| Compound | Theory | Energy change in the hop [eV] | Migration barrier [eV] |
|---|---|---|---|
| Zn migration along O-Si⁴⁺-O at the Si(110)/SiO₂ interface (model B, around site 23, Si-O-Si angles 139° and 128°) | PET-MAD (a learned potential) | -0.910 | 0 |
| As migration along Si²⁺-O-Si⁴⁺ at the Si(001)/SiO₂ interface (model A, across site 21, Si-O-Si angle 148°) | HSE06 (VASP, on relaxed structures) | 0.492 | 1.07 |
| C migrating along the Si⁰–Si³⁺–O path at the Si(110)/SiO₂ interface (model A, entry 62, Si–Si distance 2.34 Å, Si–O–Si angle 150°) under -7.5% strain | PET-MAD (a learned potential) | 3.11 | 3.29 |
| O migration along the O-Si⁴⁺-O path in a-SiO₂ (model A, site 122, Si-O-Si angles 155° and 141°) | PET-MAD (a learned potential) | 0.322 | 2.17 |
| B hopping along Ge(for Si⁰)-Si³⁺-O at a Si(110)/SiO2 interface, model E (entry 1: Si-Si 2.34 Å, Si-O-Si 115°) at -3.0% strain with charge +1 | HSE06 (CP2K, on a learned potential's structure) | -0.424 | 1.11 |
| Ge diffusion along the Si¹⁺–Se–Si⁴⁺ path (Se substituting for O) in Si(110)/SiO₂ interface model A (across site 28, Si–O–Si bond angle 150°) at a strain of +4.0% | DFT-HSE06 | -0.095 | 0.77 |
| Ga hopping along O-Sc(for Si⁴⁺)-O at a Si(110)/SiO2 interface, model C (around 27: Si-O-Si 142° and 133°) | PET-MAD (a learned potential) | -3.00 | 0.444 |
| B jump along the O-Si⁴⁺-O unit at site 19, with Si-O-Si angles of 139° and 147°, in model A of the Si(110)/SiO₂ interface strained by -1.2% | PET-MAD (a learned potential) | -0.129 | 0.397 |
| Ga diffusion along the Si³⁺-Si³⁺-O path at the Si(001)/SiO₂ interface (model B, entry 1, Si-Si bond length 2.26 Å, Si-O-Si bond angle 123°) | HSE06 (VASP, on relaxed structures, force limit: 0.02, mesh: 4) | 1.30 | 1.32 |
| O hopping along O-Si⁴⁺-CH2(for O) in amorphous SiO2, model A (around 79: Si-O-Si 137° and 138°) | PET-MAD (a learned potential) | -3.89 | 1.38 |
| Se hopping along Si⁰-Si²⁺-O at a Si(001)/SiO2 interface, model A (entry 15: Si-Si 2.34 Å, Si-O-Si 138°) with charge +1 | PET-MAD (a learned potential) | 1.72 | 2.04 |
| H hopping along O-Al(for Si⁴⁺)-O in amorphous SiO2, model A (around 12: Si-O-Si 123° and 154°) at +3.0% strain | PET-MAD (a learned potential) | 0.282 | 0.711 |
| O-Ge-O migration pathway of Be at the Si(110)–SiO₂ boundary with Ge in place of Si⁴⁺ and +1.9% applied strain (structural model B, 129° and 139° Si-O-Si angles around site 8) | PET-MAD (a learned potential) | 0.101 | 0.936 |
| Li hopping along Si⁰-Si²⁺-O at a Si(001)/SiO2 interface, model B (entry 30: Si-Si 2.37 Å, Si-O-Si 143°) with charge +1 | PET-MAD (a learned potential) | -0.702 | 0 |
| Ga jump along O-Y-O, with Y replacing Si⁴⁺, at a +4.2%-strained Si(110)/SiO₂ interface (model C, around site 2, ∠Si-O-Si = 123° and 140°) | PET-MAD (a learned potential) | 0.130 | 0.183 |
| Si hop in a-SiO₂ (model B, ε = +12.0%, path 46 across Si⁴⁺–O–Si⁴⁺, θ(Si–O–Si) = 160°) | PET-MAD (a learned potential) | -0.185 | 1.65 |
| S moving from one O to the next past their shared Si⁴⁺ in model A of non-crystalline SiO₂ (around site 144, with Si-O-Si angles of 174° and 131°) | PET-MAD (a learned potential) | -2.59 | 0 |
| single Sb hop via Si⁰-Si²⁺-O (Si(110)/SiO₂ interface, model A, entry no. 15, r(Si-Si) = 2.33 Å, θ(Si-O-Si) = 139°, strain ε = -1.2%) | PET-MAD (a learned potential) | 1.19 | 2.16 |
| phosphorus diffusing along Si³⁺–O–Si⁴⁺ bridge 19 (bond angle 143°) in SiO₂/Si(110) interface model A strained by +4.4% | DFT-HSE06 | 0.044 | 1.11 |
| O hopping along Sn(for Si⁰)-Si²⁺-CH2(for O) at a Si(001)/SiO2 interface, model A (entry 10: Si-Si 2.37 Å, Si-O-Si 138°) at +2.0% strain | PET-MAD (a learned potential) | 0.881 | 3.22 |
| N hopping along O-Si⁴⁺-NH(for O) in amorphous SiO2, model C (around 33: Si-O-Si 126° and 155°) | r2SCAN (VASP, on a learned potential's structure) | -0.794 | 1.86 |
| N jump along Si(0)–Si(II)–CH₂ (CH₂ in place of O) in Si(110)/SiO₂ interface model A (entry 70, d(Si–Si) = 2.40 Å, ∠Si–O–Si = 157°) at strain ε = +4.4% | PET-MAD (a learned potential) | 0.432 | 1.66 |
| Pb hopping along Si¹⁺-Si¹⁺-O at a Si(110)/SiO2 interface, model D (entry 51: Si-Si 2.46 Å, Si-O-Si 149°) at +3.0% strain | r2SCAN (CP2K, on a learned potential's structure, spin orbit: False) | -0.435 | 0.356 |
| O hopping along Si⁰-Si¹⁺-BH(for O) at a Si(111)/SiO2 interface, model E (entry 21: Si-Si 2.38 Å, Si-O-Si 127°) at -1.5% strain with charge +1 | PET-MAD (a learned potential) | -0.750 | 0.748 |
| oxygen diffusion via Si⁰–Si²⁺–SiH₂, with SiH₂ on one O site, in thick SiO₂/Si(001) interface model F (entry 52: d(Si–Si) = 2.33 Å, ∠Si–O–Si = 155°) at strain ε = +1.3% | HSE06 (VASP, on a learned potential's structure) | -0.237 | 3.15 |
| (001) Si/SiO₂ interface (model B, strained by +1.4%) with palladium diffusing along Si³⁺-Si³⁺-O (entry #1, Si-Si = 2.26 Å, Si-O-Si = 123°) | r2SCAN (VASP, on a learned potential's structure, mesh: 2, spin orbit: False) | 1.78 | 1.78 |
| B hopping along Si¹⁺-Si¹⁺-CH2(for O) at a Si(110)/SiO2 interface, model A (entry 30: Si-Si 2.36 Å, Si-O-Si 143°) at -1.2% strain | DFT-HSE06 | 0.0662 | 0.92 |
| O diffusion hop along the Ge–CH₂–Si⁴⁺ path (Ge on one Si⁴⁺ site, CH₂ on the O site) in a-SiO₂ with an O vacancy (across 39, ∠Si–O–Si = 148°) | PET-MAD (a learned potential) | -0.800 | 1.22 |
| N hopping along Si⁰-Si²⁺-O at a Si(001)/SiO2 interface, model B (entry 21: Si-Si 2.35 Å, Si-O-Si 142°) at -1.2% strain | PET-MAD (a learned potential) | 4.02 | 4.64 |
| Ca hopping along Si⁰-Si²⁺-O at a Si(001)/SiO2 interface, model A (entry 12: Si-Si 2.33 Å, Si-O-Si 138°) | PET-MAD (a learned potential) | 0.582 | 0.582 |
| S migrating along Al-O-Si⁴⁺ (Al substituting for Si⁴⁺) in amorphous SiO₂ (model B, across 2, Si-O-Si bond angle 117°) | r2SCAN (VASP, relaxed) | 0.0934 | 0.479 |
| N hopping along Ge(for Si²⁺)-B(for O)-Si⁴⁺ at a Si(001)/SiO2 interface, model B (across 26: Si-O-Si 153°) at +7.7% strain | HSE06 (CP2K, on relaxed structures) | -0.780 | 1.98 |